Calculated properties

| Formula | Space group | Case | Method | Result |
|---|---|---|---|---|
| Cr | Pm-3n | Mg substituting for Cr (12-fold site), 12.5% Mg | LDA | density of states within about 0.4 eV of the Fermi level 0.801 states/eV per atom |
| Sc5Ge3 | P63/mcm | - | LDA | density of states within about 0.4 eV of the Fermi level 0.707 states/eV per atom |
| BaPtIrGe2 | I-4m2 | neutral Ir interstitial, 25-atom cell | PBEsol | density of states within about 0.4 eV of the Fermi level 0.377 states/eV per atom |
| Ir7Ga | Fm-3m | - | r2SCAN | density of states within about 0.4 eV of the Fermi level 0.769 states/eV per atom |
| orthorhombic PtSi$_{2}$Ti | Pmn2$_{1}$, no. 31 | Ge-on-Si substitution (next to 4 Pt, 3 Si and 3 Ti), substituted fraction x = 1/16 | HSE06 | density of states within about 0.4 eV of the Fermi level 0.335 states/eV per atom |
| orthorhombic Al$_{5}$CuTi$_{6}$ | Cmmm, no. 65 | neutral Ti antisite on the Al site (site 2 of 3), cell size N$_{atoms}$ = 36 | PBEsol | density of states within about 0.4 eV of the Fermi level 0.957 states/eV per atom |
| monoclinic Au$_{3}$Pt | C2/m, no. 12 | neutral H in an interstitial position, cell size N$_{atoms}$ = 32 | r2SCAN | density of states within about 0.4 eV of the Fermi level 0.258 states/eV per atom |
| C15 Cr$_{2}$Zr | Fd$\bar{3}$m, no. 227 | neutral vacant Cr site, cell size N$_{atoms}$ = 24 | LAK | density of states within about 0.4 eV of the Fermi level 0.996 states/eV per atom |
| CuAl2-type NiTa$_{2}$ | I4/mcm, no. 140 | - | vdW-DF-cx | density of states within about 0.4 eV of the Fermi level 0.916 states/eV per atom |
| hexagonal CCr$_{2}$N$_{3}$W$_{2}$ | P$\bar{6}$m2, no. 187 | Mo-on-W substitution, Mo doping level: 25% | HSE06 | density of states within about 0.4 eV of the Fermi level 0.414 states/eV per atom |
| hexagonal Bi$_{3}$Ga$_{3}$Sc$_{10}$ | P$\bar{6}$2m, no. 189 | neutral vacant Bi site, cell size N$_{atoms}$ = 32 | r2SCAN+rVV10 | density of states within about 0.4 eV of the Fermi level 0.776 states/eV per atom |
| orthorhombic Co$_{5}$FePt$_{4}$ | Amm2, no. 38 | - | r2SCAN | density of states within about 0.4 eV of the Fermi level 0.811 states/eV per atom; spin polarisation near the Fermi level -58.12 %; largest spin moment on one atom 3.070 μB |